According to r2SCAN meta-GGA, the C_{As}-H_{i} complex in CuAu-I ordered In0.5Ga0.5As in P-4m2 (In and Ga in alternate (001) planes (the real alloy is mostly random), charge 0, Cs symmetry, atom: the defect's C, with 1 H, 1 Ga and 2 In as neighbours) (remark: the structure may be metastable in r2SCAN) has an on-site IFC along the stiffest principal axis (rest of the lattice fixed) of 32.7 eV/Å², an on-site IFC (intermediate axis, other atoms fixed) of 15.4 eV/Å² and an on-site IFC (softest axis, other atoms fixed) of 13.5 eV/Å².